Calculated properties

scalar-relativistic Hartree-Fock predicts that the Tc + Re system (two neutral atoms in free space) (zero of energy at infinitely separated atoms, lowest electronic state obtained) (remark: not checked against measurements) has an interaction energy (0.8 Å apart) of 647.1 eV, an interaction energy (0.9 Å apart) of 381.8 eV and an interaction energy (1 Å apart) of 228.2 eV. scalar-relativistic ωB97M-V gives the isolated neutral Lu–Lu diatomic system (zero of energy at infinitely separated atoms, lowest electronic state obtained) (remark: not checked against measurements) an interaction energy (0.9 Å apart) of 427.6 eV, an interaction energy (1 Å apart) of 254.7 eV, an interaction energy (1.1 Å apart) of 156.1 eV, an interaction energy (1.2 Å apart) of 98.80 eV, an interaction energy (1.3 Å apart) of 63.35 eV and an interaction energy (1.4 Å apart) of 41.32 eV.